Computed values

A Zn atom (bonded to 3 O and 1 H; to 4 O without the defect; 1.77 Å from the defect) at an O vacancy holding two H (charge +2; as one H on metal and a hydroxyl; the missing O was bonded to 2 In, 1 Ga and 1 Zn; nearest metals Ga at 1.7 Å, Zn at 2.0 Å, In at 2.6 Å, In at 2.9 Å and Ga at 3.1 Å) in low-density a-InGaZnO4 (ρ = 5.53 g/cm³) was studied in DFT (r2SCAN) (remark: not checked against measurements; a learned potential made the glass; without the cell's charged background, about 0.2 eV higher per unit of positive charge; with the core hole its sign may differ), where its initial-state Zn 1s binding energy relative to the average for zinc in the defect-free film equals 0.82 eV and its initial-state Zn 1s core-level binding energy shift relative to the same atom in the defect-free structure equals 0.79 eV.